Relaxed structures from a DFT study of interstitial O near the interface of amorphous Al2O3 on amorphous SiO2

They can include metastable forms and reference structures, such as a clean host or a free molecule. Learned potentials proposed many of the starting structures, and made any amorphous part.

A periodic cell (Al52O149Si35), relaxed in HSE06:
236
Lattice="11 0 0 0 11 0 0 0 24.3453" pbc="T T T"
Al 2.121 8.854 0.04
Al 5.389 1.051 0.1
Al 2.472 2.874 0.12
O 0.947 2.02 0.32
O 2.982 6.179 0.316
Si 7.044 7.508 0.294
O 3.94 8.966 0.263
Si 8.857 5.308 0.429
O 4.098 2.19 0.466
O 10.488 9.844 0.469
Al 5.963 4.913 0.596
O 2.11 10.56 0.669
Al 10.499 2.924 0.848
Al 0.426 0.381 0.957
Al 9.889 7.954 1.101
O 7.618 4.467 1.158
O 5.987 6.625 1.209
O 8.066 8.385 1.234
O 9.694 1.411 1.264
O 9.511 6.186 1.647
O 1.806 8.122 1.623
Al 3.654 10.259 1.566
O 5.113 0.247 1.704
O 2.594 3.599 1.76
Al 2.379 6.461 1.915
O 5.41 4.145 2.065
Al 4.163 2.965 2.152
O 10.867 3.62 2.416
Al 8.55 1.269 2.595
O 10.503 8.536 2.612
O 0.54 10.947 2.702
Al 7.429 9.121 2.842
O 7.497 10.871 2.763
O 1.182 5.598 2.863
Al 1.195 9.274 2.893
O 7.112 2.307 3.01
Al 7.115 4.169 2.981
Al 10.299 5.261 2.952
Al 5.402 6.84 2.957
O 5.836 8.497 3.015
Al 5.932 0.903 3.233
Al 1.51 3.758 3.161
O 3.646 6.56 3.219
O 3.029 9.963 3.163
O 4.415 2.029 3.62
O 8.732 4.479 3.677
O 1.638 2.09 3.926
O 6.32 5.641 3.939
O 9.544 1.398 4.045
Al 0.294 0.995 4.077
O 8.4 8.426 4.105
Al 10.19 8.02 4.335
O 2.753 4.15 4.411
O 10.202 6.29 4.357
O 0.962 8.607 4.528
Al 3.85 10.351 4.666
O 5.544 10.886 4.665
Al 3.034 5.822 4.784
Al 3.135 2.408 4.98
Al 9.115 5.219 5.335
Al 9.35 2.355 5.519
O 10.863 3.2 5.51
O 2.973 0.585 5.6
O 3.557 8.864 5.601
O 0.224 10.953 5.553
O 4.393 5.763 5.845
Al 6.208 5.974 5.766
Al 7.885 8.241 5.805
O 7.993 6.416 6.009
Al 1.875 8.38 5.967
O 8.353 3.686 6.069
O 1.99 6.641 6.125
O 7.966 10.057 6.123
Al 6.503 0.063 6.213
O 6.104 7.764 6.172
O 9.828 8.36 6.206
Al 9.683 10.424 6.498
Al 1.607 0.186 6.631
O 6.568 1.709 6.565
O 3.503 3.016 6.683
O 10.285 5.473 6.726
O 9.421 1.22 6.84
Al 4.727 8.576 6.874
O 6.08 4.629 7.026
Al 10.959 3.923 7.065
Al 7.085 3.204 7.161
Al 4.322 4.587 7.276
O 5.595 10.043 7.262
O 1.706 9.537 7.365
Al 9.803 6.912 7.616
O 1.526 4.261 7.706
O 1.269 1.477 7.752
Al 1.825 5.972 7.823
O 10.138 10.468 8.23
Al 2.506 2.844 8.263
O 3.516 5.887 8.349
Al 10.499 1.313 8.373
O 10.113 3.114 8.416
O 0.449 6.963 8.469
O 8.764 8.12 8.541
O 4.007 8.763 8.515
O 8.7 5.7 8.757
O 7.333 3.312 8.963
O 4.241 3.632 8.982
Al 2.44 9.389 9.022
Al 5.715 9.614 8.999
Al 8.938 9.707 9.26
O 7.325 10.386 9.341
Al 8.955 4.055 9.362
Al 7.741 7.004 9.425
O 6.22 7.924 9.639
O 5.062 0.119 9.724
Al 5.811 3.653 9.855
O 1.927 2.744 9.957
O 2.43 10.863 9.972
Al 3.701 5.346 10.136
O 10.832 1.032 10.205
O 1.751 5.461 10.211
Al 0.674 6.881 10.247
O 1.894 8.213 10.307
O 5.604 5.294 10.41
Al 6.669 0.639 10.53
Al 1.583 1.247 10.815
O 8.289 1.228 10.929
O 9.736 4.163 10.914
O 9.511 9.873 10.872
O 5.918 2.409 11.126
O 4.003 6.878 11.122
Al 4.022 10.828 11.104
Si 9.645 0.421 11.227
O 7.778 6.747 11.155
Al 5.855 6.969 11.232
O 10.318 7.256 11.202
Al 1.526 3.962 11.298
Si 2.928 7.984 11.621
O 3.327 4.153 11.703
O 3.677 9.328 11.878
O 3.099 1.001 12.045
O 5.805 10.908 11.951
O 0.94 2.363 12.204
Si 9.052 7.075 12.163
O 7.577 3.979 12.299
Si 9.157 4.292 12.416
Si 6.425 2.947 12.629
O 0.912 4.942 12.636
O 10.167 0.635 12.739
O 2.006 7.368 12.774
O 6.007 7.742 12.81
O 9.257 5.756 13.067
O 8.569 8.239 13.172
Si 10.785 2.016 13.325
Si 3.698 4.012 13.298
O 9.739 3.207 13.43
O 5.298 3.839 13.367
Si 6.072 0.226 13.514
O 6.839 1.668 13.533
Si 1.661 5.98 13.577
Si 3.225 1.094 13.678
Si 7.07 8.393 13.819
O 3.095 2.672 14.009
O 3.083 5.301 14.063
O 6.864 9.995 14.143
O 4.626 0.481 14.188
O 2.087 0.167 14.344
O 0.724 6.429 14.791
O 0.168 1.744 14.863
O 7.022 7.711 15.288
Si 1.079 0.601 15.533
O 0.232 10.388 16.136
Si 0.026 6.503 16.219
O 9.825 5.432 16.418
O 10.412 7.978 16.482
O 1.977 1.248 16.689
Si 6.871 7.792 16.884
O 1.156 6.194 17.318
O 5.435 7.175 17.302
Si 10.711 9.354 17.261
O 7.072 9.367 17.36
O 8.158 1.139 17.561
O 1.658 3.636 17.639
O 7.854 6.711 17.579
Si 8.866 5.472 17.725
O 8.201 3.972 17.856
O 3.146 8.06 17.855
Si 1.887 2.105 18.028
O 9.441 9.943 18.049
Si 7.959 10.558 18.077
Si 1.878 5.112 18.246
O 3.456 5.494 18.265
Si 4.22 6.934 18.303
O 0.768 9.074 18.436
Si 8.011 2.495 18.51
O 3.263 1.952 18.865
Si 2.281 8.91 18.901
O 0.723 1.456 18.985
O 9.762 5.91 19.006
O 2.947 10.362 18.957
O 6.511 2.289 19.12
O 7.294 10.801 19.556
O 1.151 5.107 19.702
Si 3.359 0.643 19.815
O 9.041 2.424 19.789
O 4.668 7.148 19.86
Si 6.34 1.009 20.113
O 4.854 0.458 20.282
Si 10.716 5.611 20.275
O 2.352 8.151 20.331
Si 0.734 1.17 20.588
O 10.688 0.015 21.04
O 2.26 0.808 21.017
O 9.815 4.588 21.143
Si 3.65 7.515 21.078
Si 9.687 3.008 21.166
O 0.209 2.48 21.343
O 0.051 6.767 21.318
O 6.677 1.532 21.58
O 3.328 6.254 22.009
O 4.306 8.688 21.977
O 9.808 8.8 22.09
Si 9.871 10.367 22.259
O 8.862 2.533 22.466
Si 10.967 7.745 22.575
O 8.441 10.968 22.627
Si 7.732 1.425 22.769
O 1.39 8.424 22.918
O 2.543 4.023 23.213
Si 3.458 5.338 23.348
Si 4.941 9.261 23.315
O 5.092 10.832 23.282
O 5.019 4.909 23.543
O 6.321 8.466 23.608
O 10.835 10.633 23.618
O 7.893 6.326 23.891
O 10.426 7.171 23.975
O 6.978 1.666 24.164
O 9.884 4.233 24.24

A periodic cell (Al52O149Si35, charge -1, net moment 1 μB), relaxed in HSE06:
236
Lattice="11 0 0 0 11 0 0 0 24.3453" pbc="T T T"
Al 5.381 1.017 0.109
Al 2.495 2.858 0.149
Al 1.864 8.989 0.082
Si 7.058 7.521 0.306
O 3.851 8.927 0.267
O 0.968 2.053 0.38
Si 8.924 5.344 0.404
O 3.04 6.081 0.364
O 4.138 2.196 0.488
O 10.923 9.503 0.55
Al 6.032 4.923 0.579
O 2.184 10.665 0.666
Al 0.423 0.323 0.809
Al 10.51 2.909 0.866
Al 9.963 7.963 1.09
O 9.677 1.389 1.231
O 7.682 4.48 1.16
O 6.02 6.624 1.234
O 8.107 8.393 1.229
Al 3.654 10.216 1.557
O 5.122 0.21 1.719
O 9.553 6.192 1.661
O 1.83 8.12 1.659
O 2.63 3.587 1.794
Al 2.411 6.467 1.916
O 5.461 4.149 2.051
Al 4.209 2.972 2.152
O 10.876 3.617 2.438
Al 8.559 1.253 2.573
O 0.514 10.923 2.643
O 10.504 8.465 2.675
Al 7.463 9.1 2.843
O 7.518 10.851 2.78
O 1.218 5.595 2.888
Al 1.167 9.26 2.903
O 7.127 2.292 3.006
Al 7.148 4.163 2.96
Al 10.323 5.26 2.966
Al 5.425 6.827 2.961
O 5.87 8.481 3.046
Al 5.944 0.883 3.224
Al 1.525 3.744 3.167
O 3.672 6.555 3.235
O 3.026 9.957 3.173
O 4.439 2.034 3.631
O 8.746 4.469 3.696
Al 0.301 0.959 4.014
O 9.559 1.401 4.027
O 1.634 2.073 3.954
O 6.335 5.627 3.956
O 8.409 8.409 4.132
O 2.757 4.133 4.439
O 10.229 6.262 4.396
Al 10.199 7.99 4.371
O 0.961 8.62 4.561
Al 3.857 10.343 4.657
O 5.551 10.882 4.673
Al 3.037 5.811 4.772
Al 3.147 2.396 4.977
Al 9.129 5.199 5.35
Al 9.368 2.368 5.487
O 10.849 3.26 5.504
O 0.222 10.956 5.535
O 2.992 0.577 5.611
O 3.57 8.861 5.611
Al 6.214 5.958 5.769
Al 7.883 8.229 5.816
O 4.392 5.755 5.851
O 8.002 6.402 6.027
Al 1.892 8.38 5.972
O 8.347 3.669 6.079
O 1.994 6.639 6.128
O 7.968 10.052 6.137
Al 6.5 0.055 6.217
O 6.112 7.745 6.202
O 9.827 8.347 6.234
Al 9.685 10.435 6.483
Al 1.605 0.19 6.609
O 6.549 1.689 6.618
O 3.505 3.005 6.7
O 9.435 1.232 6.817
O 10.28 5.473 6.766
Al 4.732 8.565 6.88
O 6.076 4.619 7.044
Al 10.955 3.925 7.077
Al 7.082 3.192 7.169
Al 4.316 4.585 7.274
O 5.601 10.029 7.27
O 1.705 9.544 7.366
Al 9.798 6.924 7.617
O 1.265 1.473 7.747
O 1.523 4.259 7.719
Al 1.817 5.974 7.81
O 10.124 10.477 8.223
Al 2.501 2.839 8.261
Al 10.496 1.314 8.359
O 10.112 3.109 8.427
O 3.505 5.888 8.353
O 0.451 6.969 8.476
O 4.003 8.762 8.524
O 8.759 8.119 8.558
O 8.69 5.698 8.776
O 7.332 3.306 8.976
O 4.231 3.642 9.001
Al 2.434 9.39 9.017
Al 5.708 9.613 9.003
Al 8.929 9.711 9.252
Al 8.952 4.054 9.364
Al 7.734 7.003 9.432
O 7.316 10.386 9.352
O 6.214 7.923 9.648
O 5.053 0.118 9.729
Al 5.809 3.656 9.855
O 1.922 2.739 9.959
O 2.422 10.858 9.98
Al 3.694 5.339 10.131
O 10.825 1.03 10.202
O 1.744 5.458 10.228
Al 0.672 6.88 10.248
O 1.889 8.215 10.31
O 5.603 5.294 10.418
Al 6.659 0.641 10.532
Al 1.574 1.243 10.813
O 8.281 1.226 10.936
O 9.729 4.157 10.92
O 9.507 9.871 10.865
O 5.911 2.413 11.131
O 3.996 6.873 11.123
Al 4.012 10.823 11.107
Si 9.638 0.418 11.221
O 7.773 6.746 11.164
Al 5.846 6.969 11.232
O 10.32 7.251 11.213
Al 1.522 3.956 11.302
Si 2.922 7.98 11.62
O 3.321 4.147 11.711
O 3.67 9.325 11.886
O 3.096 1.001 12.048
O 5.797 10.911 11.955
O 0.933 2.354 12.206
Si 9.048 7.072 12.167
O 7.57 3.98 12.312
Si 9.152 4.288 12.422
Si 6.416 2.949 12.634
O 0.905 4.927 12.646
O 10.159 0.627 12.735
O 2 7.36 12.772
O 5.998 7.75 12.804
O 9.253 5.752 13.072
O 8.563 8.236 13.175
Si 10.776 2.005 13.325
Si 3.689 4.011 13.304
O 9.731 3.198 13.432
O 5.29 3.84 13.376
Si 6.066 0.227 13.516
O 6.829 1.67 13.538
Si 1.649 5.976 13.578
Si 3.219 1.091 13.681
Si 7.061 8.394 13.816
O 3.089 2.669 14.014
O 3.072 5.3 14.069
O 6.862 9.997 14.14
O 4.62 0.479 14.192
O 2.079 0.163 14.34
O 0.703 6.432 14.779
O 0.15 1.726 14.863
O 6.996 7.705 15.277
Si 1.079 0.599 15.539
Si 10.995 6.509 16.206
O 0.255 10.378 16.151
O 9.8 5.428 16.392
O 10.374 7.984 16.452
O 1.982 1.28 16.665
Si 6.85 7.795 16.876
O 1.131 6.221 17.301
O 5.413 7.191 17.3
Si 10.695 9.342 17.26
O 7.059 9.369 17.334
O 8.121 1.144 17.555
O 1.673 3.678 17.591
O 7.83 6.705 17.555
Si 8.833 5.457 17.699
O 8.144 3.967 17.819
O 3.139 8.091 17.869
Si 1.888 2.149 18.001
O 9.421 9.953 18.016
Si 7.937 10.56 18.067
Si 1.863 5.144 18.23
O 3.438 5.522 18.247
Si 4.205 6.958 18.316
O 0.732 9.017 18.436
Si 7.967 2.498 18.509
O 3.261 1.968 18.832
O 0.701 1.554 18.945
Si 2.247 8.91 18.922
O 2.856 10.389 18.95
O 9.736 5.886 18.97
O 6.48 2.274 19.14
O 7.258 10.781 19.534
O 1.132 5.135 19.681
Si 3.316 0.664 19.798
O 9.008 2.465 19.768
O 4.653 7.143 19.869
Si 6.306 0.977 20.119
O 4.811 0.435 20.246
Si 10.691 5.638 20.252
O 2.347 8.144 20.341
Si 0.677 1.187 20.537
O 10.637 10.99 20.828
O 2.213 0.866 20.979
O 9.817 4.614 21.132
Si 3.639 7.5 21.105
Si 9.63 3.039 21.165
O 10.97 6.839 21.248
O 0.121 2.447 21.36
O 6.64 1.44 21.599
O 3.342 6.221 22.019
O 4.318 8.669 21.976
O 9.889 8.91 22.179
Si 10.028 10.491 22.26
O 8.723 2.656 22.432
O 8.56 0.054 22.619
Si 10.947 7.742 22.577
Si 7.731 1.427 22.77
O 1.421 8.291 22.931
O 2.606 3.977 23.212
O 5.032 10.806 23.305
Si 3.502 5.304 23.363
Si 4.869 9.232 23.359
O 0.068 10.998 23.386
O 5.079 4.908 23.528
O 6.282 8.479 23.663
O 7.869 6.316 23.897
O 10.343 7.072 23.926
O 6.972 1.625 24.17
O 9.924 4.227 24.244

A periodic cell (Al52O149Si35, charge -1, net moment 1 μB), relaxed in HSE06:
236
Lattice="11 0 0 0 11 0 0 0 24.3453" pbc="T T T"
Al 5.384 1.019 0.108
Al 2.498 2.86 0.148
Al 1.866 8.99 0.082
Si 7.06 7.523 0.306
O 3.854 8.928 0.267
O 0.971 2.055 0.38
Si 8.927 5.347 0.403
O 3.042 6.083 0.363
O 4.14 2.197 0.487
O 10.927 9.504 0.549
Al 6.035 4.925 0.578
O 2.186 10.666 0.666
Al 0.425 0.324 0.809
Al 10.513 2.911 0.866
Al 9.966 7.965 1.09
O 9.679 1.391 1.231
O 7.685 4.482 1.159
O 6.023 6.626 1.234
O 8.11 8.395 1.228
Al 3.656 10.218 1.557
O 5.125 0.212 1.719
O 9.556 6.194 1.66
O 1.833 8.122 1.659
O 2.633 3.589 1.794
Al 2.414 6.469 1.916
O 5.464 4.15 2.051
Al 4.212 2.974 2.152
O 10.879 3.619 2.437
Al 8.562 1.255 2.573
O 0.516 10.925 2.643
O 10.507 8.467 2.675
Al 7.466 9.101 2.843
O 7.521 10.853 2.78
O 1.221 5.596 2.888
Al 1.17 9.262 2.903
O 7.13 2.293 3.006
Al 7.151 4.165 2.959
Al 10.326 5.262 2.965
Al 5.428 6.828 2.961
O 5.873 8.482 3.046
Al 5.947 0.884 3.224
Al 1.528 3.746 3.166
O 3.675 6.557 3.235
O 3.029 9.959 3.173
O 4.442 2.036 3.63
O 8.749 4.471 3.696
Al 0.303 0.961 4.014
O 9.562 1.402 4.027
O 1.636 2.075 3.954
O 6.337 5.628 3.955
O 8.412 8.411 4.132
O 2.759 4.135 4.438
O 10.232 6.264 4.395
Al 10.202 7.992 4.371
O 0.964 8.622 4.561
Al 3.86 10.345 4.657
O 5.554 10.884 4.673
Al 3.04 5.813 4.772
Al 3.15 2.398 4.977
Al 9.132 5.2 5.35
Al 9.371 2.37 5.488
O 10.852 3.263 5.504
O 0.225 10.958 5.535
O 2.995 0.579 5.61
O 3.573 8.863 5.612
Al 6.217 5.96 5.769
Al 7.886 8.231 5.816
O 4.395 5.757 5.851
O 8.005 6.404 6.026
Al 1.895 8.382 5.972
O 8.349 3.671 6.079
O 1.997 6.641 6.128
O 7.971 10.054 6.137
Al 6.503 0.057 6.217
O 6.114 7.747 6.202
O 9.829 8.349 6.234
Al 9.688 10.437 6.483
Al 1.608 0.192 6.61
O 6.552 1.692 6.618
O 3.508 3.007 6.699
O 9.438 1.234 6.817
O 10.282 5.476 6.766
Al 4.735 8.567 6.881
O 6.079 4.621 7.043
Al 10.958 3.928 7.077
Al 7.085 3.194 7.169
Al 4.319 4.587 7.274
O 5.604 10.031 7.27
O 1.708 9.546 7.367
Al 9.801 6.926 7.618
O 1.267 1.475 7.747
O 1.526 4.261 7.719
Al 1.819 5.976 7.811
O 10.127 10.479 8.224
Al 2.504 2.841 8.261
Al 10.499 1.316 8.36
O 10.114 3.111 8.427
O 3.508 5.89 8.353
O 0.454 6.971 8.476
O 4.006 8.764 8.524
O 8.762 8.121 8.559
O 8.693 5.7 8.776
O 7.335 3.308 8.976
O 4.234 3.643 9
Al 2.437 9.392 9.018
Al 5.711 9.615 9.003
Al 8.932 9.714 9.253
Al 8.954 4.056 9.365
Al 7.737 7.005 9.432
O 7.319 10.388 9.352
O 6.217 7.925 9.648
O 5.056 0.121 9.73
Al 5.811 3.658 9.856
O 1.925 2.741 9.96
O 2.426 10.861 9.98
Al 3.697 5.342 10.132
O 10.828 1.032 10.202
O 1.748 5.46 10.228
Al 0.675 6.882 10.248
O 1.892 8.217 10.31
O 5.606 5.296 10.418
Al 6.663 0.643 10.532
Al 1.577 1.245 10.814
O 8.284 1.228 10.936
O 9.731 4.159 10.921
O 9.51 9.874 10.865
O 5.914 2.415 11.132
O 3.998 6.876 11.123
Al 4.015 10.826 11.107
Si 9.641 0.42 11.222
O 7.776 6.748 11.164
Al 5.849 6.971 11.232
O 10.322 7.253 11.212
Al 1.525 3.958 11.302
Si 2.925 7.983 11.621
O 3.324 4.149 11.711
O 3.673 9.327 11.887
O 3.099 1.003 12.049
O 5.8 10.913 11.955
O 0.936 2.356 12.207
Si 9.051 7.074 12.167
O 7.573 3.983 12.313
Si 9.155 4.29 12.422
Si 6.419 2.951 12.634
O 0.908 4.93 12.645
O 10.162 0.629 12.735
O 2.003 7.363 12.772
O 6 7.753 12.803
O 9.256 5.754 13.072
O 8.566 8.239 13.175
Si 10.779 2.008 13.326
Si 3.692 4.013 13.304
O 9.734 3.201 13.433
O 5.292 3.842 13.376
Si 6.068 0.229 13.517
O 6.832 1.672 13.538
Si 1.652 5.978 13.578
Si 3.221 1.094 13.681
Si 7.064 8.396 13.816
O 3.092 2.671 14.014
O 3.075 5.302 14.069
O 6.865 9.999 14.141
O 4.623 0.481 14.193
O 2.082 0.166 14.34
O 0.705 6.435 14.778
O 0.153 1.728 14.863
O 6.999 7.706 15.276
Si 1.081 0.601 15.539
Si 10.997 6.511 16.204
O 0.258 10.379 16.151
O 9.802 5.43 16.39
O 10.375 7.986 16.45
O 1.984 1.282 16.666
Si 6.852 7.797 16.875
O 1.133 6.224 17.3
O 5.416 7.194 17.299
Si 10.697 9.343 17.258
O 7.061 9.371 17.334
O 8.123 1.146 17.553
O 1.676 3.681 17.59
O 7.832 6.707 17.554
Si 8.835 5.459 17.697
O 8.146 3.968 17.818
O 3.142 8.095 17.869
Si 1.89 2.152 18.001
O 9.424 9.955 18.015
Si 7.94 10.562 18.065
Si 1.865 5.147 18.228
O 3.44 5.525 18.245
Si 4.208 6.962 18.315
O 0.733 9.016 18.435
Si 7.969 2.5 18.508
O 3.264 1.97 18.831
O 0.703 1.558 18.945
Si 2.248 8.912 18.922
O 9.738 5.888 18.968
O 2.852 10.392 18.951
O 6.482 2.276 19.139
O 7.262 10.783 19.533
O 1.135 5.138 19.68
Si 3.317 0.667 19.797
O 9.01 2.467 19.767
O 4.655 7.145 19.868
Si 6.308 0.978 20.117
O 4.813 0.435 20.242
Si 10.693 5.64 20.25
O 2.349 8.145 20.34
Si 0.68 1.19 20.537
O 10.643 10.989 20.828
O 2.217 0.872 20.98
O 9.82 4.616 21.131
Si 3.641 7.502 21.104
Si 9.631 3.042 21.164
O 10.971 6.842 21.246
O 0.121 2.447 21.361
O 6.639 1.441 21.597
O 3.345 6.222 22.018
O 4.32 8.67 21.975
O 9.891 8.912 22.18
Si 10.03 10.494 22.259
O 8.721 2.661 22.43
O 8.563 0.058 22.614
Si 10.949 7.744 22.577
Si 7.732 1.43 22.767
O 1.423 8.293 22.93
O 2.608 3.978 23.212
O 5.033 10.807 23.305
O 0.068 0 23.386
Si 3.504 5.306 23.363
Si 4.871 9.233 23.359
O 5.081 4.91 23.528
O 6.284 8.481 23.662
O 7.871 6.318 23.896
O 10.345 7.073 23.925
O 6.975 1.626 24.168
O 9.927 4.229 24.243

A periodic cell (Al52O149Si35, charge -2), relaxed in HSE06:
236
Lattice="11 0 0 0 11 0 0 0 24.3453" pbc="T T T"
Al 5.376 1.009 0.116
Al 1.754 8.918 0.116
Al 2.518 2.864 0.193
Si 9.109 5.497 0.326
Si 7.069 7.56 0.311
O 3.892 8.873 0.306
O 3.06 6.063 0.375
O 1.015 2.057 0.475
O 4.16 2.201 0.519
Al 6.206 4.98 0.525
O 10.997 9.383 0.511
O 2.194 10.61 0.587
Al 0.427 0.252 0.662
Al 10.531 2.922 0.86
Al 10.006 8.046 1.133
O 9.63 1.447 1.202
O 7.839 4.556 1.163
O 6.043 6.663 1.244
O 8.121 8.413 1.244
Al 3.64 10.195 1.525
O 5.126 0.19 1.72
O 9.664 6.252 1.692
O 1.841 8.071 1.715
O 2.696 3.649 1.82
Al 2.46 6.441 1.939
O 5.573 4.174 1.989
Al 4.288 3.036 2.141
O 10.92 3.655 2.433
Al 8.566 1.265 2.554
O 0.508 10.935 2.573
O 10.442 8.518 2.758
O 7.531 10.857 2.795
Al 7.23 4.18 2.907
Al 7.477 9.103 2.865
Al 1.108 9.262 2.866
O 7.147 2.302 3.002
Al 10.363 5.277 2.996
O 1.291 5.604 2.998
Al 5.467 6.825 2.963
O 5.886 8.485 3.094
Al 5.956 0.89 3.207
Al 1.56 3.736 3.176
O 3.726 6.531 3.239
O 3.018 9.98 3.15
O 4.477 2.07 3.619
O 8.793 4.463 3.726
Al 0.313 0.948 3.951
O 9.579 1.413 4.008
O 1.65 2.062 3.953
O 6.378 5.631 3.966
O 8.387 8.4 4.175
O 10.242 6.275 4.433
Al 10.194 8.002 4.41
O 2.783 4.107 4.47
O 0.967 8.643 4.561
Al 3.864 10.339 4.621
Al 3.024 5.801 4.742
O 5.554 10.9 4.671
Al 3.175 2.384 4.965
Al 9.139 5.207 5.366
Al 9.391 2.389 5.457
O 10.867 3.284 5.506
O 0.223 10.969 5.511
O 3.014 0.574 5.602
O 3.582 8.866 5.599
O 4.386 5.754 5.843
Al 6.217 5.955 5.766
Al 7.872 8.234 5.846
Al 1.905 8.388 5.95
O 8.361 3.671 6.097
O 8.016 6.406 6.074
O 1.995 6.648 6.119
Al 6.491 0.064 6.212
O 6.113 7.735 6.237
O 7.964 10.062 6.162
O 9.83 8.363 6.26
Al 9.688 10.453 6.465
Al 1.609 0.199 6.577
O 6.54 1.687 6.654
O 3.517 2.992 6.715
O 9.448 1.25 6.798
O 10.289 5.475 6.793
Al 4.728 8.569 6.874
Al 10.96 3.925 7.083
O 6.072 4.619 7.051
Al 7.085 3.195 7.168
Al 4.308 4.59 7.258
O 5.595 10.033 7.269
O 1.709 9.554 7.353
Al 9.789 6.934 7.613
O 1.269 1.468 7.741
O 1.526 4.262 7.728
Al 1.807 5.983 7.783
O 10.114 10.49 8.216
Al 10.498 1.317 8.342
Al 2.501 2.837 8.256
O 3.491 5.895 8.349
O 10.12 3.108 8.437
O 0.45 6.977 8.479
O 3.999 8.766 8.525
O 8.75 8.121 8.566
O 8.69 5.7 8.795
O 7.334 3.31 8.982
O 4.223 3.66 9.017
Al 2.425 9.392 9.003
Al 5.699 9.616 8.997
Al 8.919 9.72 9.237
Al 8.954 4.054 9.364
Al 7.728 7.004 9.435
O 7.305 10.39 9.353
O 5.043 0.119 9.731
O 6.209 7.928 9.655
Al 5.809 3.665 9.851
O 1.921 2.736 9.961
O 2.414 10.851 9.984
Al 3.688 5.336 10.117
O 10.82 1.03 10.198
O 1.738 5.457 10.248
Al 0.668 6.879 10.244
O 1.884 8.218 10.31
O 5.605 5.3 10.423
Al 6.65 0.643 10.528
Al 1.566 1.24 10.807
O 8.272 1.224 10.941
O 9.724 4.149 10.927
O 9.499 9.871 10.853
O 5.907 2.418 11.131
O 3.989 6.871 11.118
Al 4 10.817 11.104
Si 9.632 0.416 11.213
O 7.77 6.751 11.17
Al 5.839 6.972 11.229
O 10.323 7.249 11.225
Al 1.521 3.953 11.306
Si 2.915 7.976 11.617
O 3.317 4.141 11.718
O 3.662 9.32 11.893
O 3.093 0.998 12.049
O 5.79 10.911 11.954
O 0.928 2.345 12.208
Si 9.046 7.069 12.171
O 7.565 3.98 12.324
Si 9.149 4.282 12.426
Si 6.409 2.949 12.634
O 10.151 0.618 12.729
O 0.902 4.912 12.662
O 1.998 7.352 12.771
O 5.989 7.753 12.801
O 9.251 5.747 13.075
O 8.556 8.227 13.188
Si 10.77 1.994 13.324
Si 3.683 4.007 13.308
O 9.726 3.189 13.435
O 5.284 3.837 13.383
Si 6.059 0.226 13.514
O 6.821 1.669 13.538
Si 1.644 5.971 13.583
Si 3.212 1.086 13.681
Si 7.05 8.392 13.818
O 3.084 2.663 14.017
O 3.068 5.296 14.077
O 6.859 9.997 14.137
O 4.614 0.474 14.194
O 2.072 0.156 14.337
O 0.698 6.437 14.781
O 0.138 1.709 14.862
O 6.961 7.705 15.277
Si 1.081 0.596 15.545
Si 10.983 6.505 16.208
O 0.272 10.377 16.176
O 9.774 5.435 16.369
O 10.378 7.985 16.46
O 1.999 1.303 16.642
Si 6.815 7.789 16.879
O 1.111 6.195 17.299
O 5.378 7.186 17.304
Si 10.69 9.342 17.279
O 7.032 9.36 17.338
O 8.092 1.136 17.54
O 7.797 6.691 17.539
O 1.641 3.665 17.635
Si 8.803 5.444 17.676
O 8.109 3.955 17.781
O 3.094 8.062 17.882
Si 1.873 2.128 18.009
O 9.395 9.947 18
Si 7.912 10.557 18.068
Si 1.834 5.136 18.259
O 3.413 5.507 18.271
Si 4.177 6.947 18.333
Si 7.931 2.493 18.494
O 0.712 9.015 18.467
O 3.244 1.947 18.84
O 0.688 1.482 18.906
O 9.704 5.866 18.945
O 2.872 10.359 18.946
Si 2.23 8.895 18.95
O 6.441 2.265 19.115
O 7.226 10.783 19.527
O 8.965 2.477 19.748
O 1.094 5.166 19.702
Si 3.293 0.642 19.809
O 4.638 7.149 19.875
Si 6.283 0.984 20.124
O 4.79 0.439 20.268
Si 10.633 5.644 20.254
O 2.334 8.13 20.369
Si 0.632 1.154 20.518
O 10.55 10.992 20.769
O 2.168 0.821 20.964
Si 9.615 3.032 21.146
O 9.758 4.615 21.122
Si 3.634 7.486 21.135
O 0.127 2.49 21.249
O 10.853 6.868 21.232
O 6.638 1.476 21.585
O 3.381 6.185 22.023
O 4.308 8.658 21.998
O 9.95 8.971 22.259
Si 10.042 10.571 22.289
O 8.746 2.624 22.428
O 8.506 0.017 22.593
Si 10.892 7.713 22.607
Si 7.729 1.411 22.767
O 1.409 8.084 22.991
O 2.671 3.953 23.231
O 0.032 0.31 23.262
O 4.995 10.804 23.313
Si 3.557 5.288 23.388
Si 4.861 9.224 23.387
O 5.141 4.93 23.543
O 6.307 8.517 23.654
O 7.815 6.31 23.903
O 10.178 6.979 23.907
O 6.958 1.623 24.157
O 10.034 4.279 24.22
